DFT results

| Compound | Symmetry | Case | Theory | Remark | Result | lab value |
|---|---|---|---|---|---|---|
| Sc2S2BrI | Pmm2 | - | TASK | - | harmonic mean of the directional hole effective masses 0.554 mₑ | - |
| VAl5 | P6322 | (10-10) surface, 4.2 Å film | PBEsol | doubtful | spin polarisation near the Fermi level 6.28 % | - |
| YTiGe(100) surface | I4/mmm | 6.0 Å slab | HSE06 | - | calculated band gap 0.0 eV | - |
| BaPt2Ga2 | I4/mmm | K-for-Ba substitution, substituted fraction x = 1/5 | r2SCAN | - | substitution energy E_sub 1.7 eV | - |
| WPt6Cu | P4/mmm | Ag-for-Cu substitution, substituted fraction x = 1/4 | r²SCAN+rVV10 | - | average DOS within approximately ±0.4 eV of the Fermi level 0.657 states/eV per atom | - |
| Sr4PdZn3 | Pmm2 | neutral Zn vacancy (site 3 of 3), 32-atom cell, from the pure elements | PBEsol | - | ΔE_f 0.7 eV | - |
| 2H-tungsten(IV) selenide | - | - | HSE06 | - | calculated largest E_g near the Fermi energy 1.515 eV; calculated energy of the lowest unoccupied state relative to the highest occupied state 1.515 eV | band gap = 1.16 eV (single crystal, indirect, photocurrent spectroscopy) |
| IrRhZnSn | - | (110)-oriented slab, thickness: approx. 9 Å | rev-vdW-DF2 | - | work function φ 5.0 eV | - |
| La3RhZn3Ge2 | P-62m | - | MS-PBEl | - | average DOS within approximately ±0.4 eV of the Fermi level 0.420 states/eV per atom | - |
| Ni2Si | Pmmn | (010) surface, 7.5 Å film | r²SCAN+rVV10 | - | work function φ 5.1 eV | Ni2Si (Pnma): work function = 4.94 eV |
| Ca2Ag4Zn3Al | P-4m2 | neutral missing Zn atom (5-fold site), 30-atom supercell, referenced to the pure elements | r²SCAN+SOC | doubtful: it includes the strain energy of another functional's geometry | ΔE_f 0.8 eV | - |
| IrCo4Ni2(11-20) surface | R3m | 5.1 Å slab | PBEsol | - | average DOS within approximately ±0.2 eV of the Fermi level 1.355 states/eV per atom; spin polarisation near the Fermi level -50.47 %; largest local magnetic moment (spin contribution) 1.920 μB | - |
| Ti2Nb5Mo | I4/mmm | Ta-for-Nb substitution (14-fold site), substituted fraction x = 1/20 | MS0 | doubtful: it includes the strain energy of another functional's geometry | substitution energy E_sub 0.0 eV | - |
| Au3Cu12Zn11Ag | Fmm2 | - | r2SCAN | - | cell parameter a 11.28 Å; unit-cell parameter b 11.30 Å; lattice constant c 11.24 Å | - |
| Ba3Sr3As4P2 | P-62m | neutral As on the P site, 36-atom simulation cell | r2SCAN | - | average outward movement of the atoms coordinating the defect site 0.059 Å; maximum change in position of a host atom 0.059 Å | - |
| LaY5N6 | C2/m | Sc-for-Y substitution (site 2 of 3), substituted fraction x = 1/20 | r²SCAN+SOC | - | calculated largest E_g near the Fermi energy 0.575 eV; calculated energy of the lowest unoccupied state relative to the highest occupied state 0.575 eV | - |
| Hf3Ti2In3(10-10) surface | P63/mcm | 14.2 Å slab | PBEsol | - | work function φ 4.6 eV | - |
| MoAl2(001) surface | Cmcm | 9.2 Å slab | r2SCAN | - | average nearest-neighbour interatomic distance 2.600 Å; height difference between the highest and lowest nuclei in the film 7.460 Å; shortest interatomic distance 2.578 Å | - |
| SnSi5C6 | P-4m2 | neutral interstitial H atom, 48-atom supercell, referenced to the pure elements | HSE06 | doubtful: it includes the strain energy of another functional's geometry | ΔE_f 2.3 eV | - |
| cobalt monotelluride (CoTe) | P4/nmm | Au-for-Co substitution, substituted fraction x = 1/16 | vdW-DF-cx | doubtful: it includes the strain energy of another functional's geometry | substitution energy E_sub 0.8 eV | - |
| MnRuNiAl | F-43m | - | MACE-MPA-0 (machine-learned potential) | - | volume 13 Å3/atom | - |
| Hg6SSe5 | Cm | - | HSEsol | - | calculated energy of the lowest unoccupied state relative to the highest occupied state 0.099 eV | - |
| In2Ga2S3Te | P3m1 | neutral missing In atom (site 1 of 2), 32-atom simulation cell | DSH | - | calculated energy of the lowest unoccupied state relative to the highest occupied state 0.000 eV; largest local magnetic moment (spin contribution) 0.118 μB | - |
| ZrTi4Ir | C2/m | - | PET-OMat-S (machine-learned potential) | - | E_form -0.4 eV per atom | - |
| Ga4Al2P3Sb3 | P3m1 | - | HSE06 | - | calculated largest E_g near the Fermi energy 0.223 eV; calculated energy of the lowest unoccupied state relative to the highest occupied state 0.223 eV | - |
| BaAu3Ge | - | (100)-oriented slab, with a thickness of about 12 Å, orientation given in the ordered crystal's own axes | rev-vdW-DF2 | - | average DOS within approximately ±0.2 eV of the Fermi level 0.419 states/eV per atom | - |
| Ru3Rh3Co2 | R-3m | (11-20) surface, 5.3 Å film | PBEsol | - | specific surface energy 2.9 J/m^2 | - |
| ScIn2Ga2N5 | Cm | Si-for-In substitution (site 2 of 2), substituted fraction x = 1/6 | HSE06 | - | calculated largest E_g near the Fermi energy 2.307 eV; calculated energy of the lowest unoccupied state relative to the highest occupied state 0.000 eV | - |
| Y2ZnIn(110) surface | Fm-3m | 10.3 Å slab | r²SCAN+SOC | - | work function φ 3.7 eV | - |
| Ca2Ru3CoGe4 | P-4m2 | Os-for-Ru substitution (site 1 of 3), substituted fraction x = 1/9 | r2SCAN | - | substitution energy E_sub 0.6 eV | - |
| cobalt monoselenide (CoSe) | - | As-for-Se substitution in a sheet, substituted fraction x = 1/18 | HSE06 | doubtful: the cells may differ in a second way, such as a distortion that only some of them made, so their differences needn't come from the stated change | substitution energy E_sub 0.3 eV | - |
| MgNbRuIr | F-43m | neutral Ru vacancy, 32-atom cell, from the pure elements | r2SCAN | - | ΔE_f 1.8 eV | - |